Computed values

At the r²SCAN level, Hg₄Zn₃Se₂Te₅ (R3m, #160) (+1.6% (112̄0) biaxial strain) (remark: without LO-TO splitting) shows a highest zone-center phonon of 206 cm⁻¹.
At the r²SCAN+SOC level, WTaGeSi₃ (Amm2, #38) shows a density of states within about 0.2 eV of the Fermi level of 0.228 states/eV per atom.